First-principles data

In4AlGaP2Sb4 (space group P1, #1) by r²SCAN0+SOC => energy of mixing from In2AlPSb2 and In2GaPSb2 in the Cm structure 0.337 meV/atom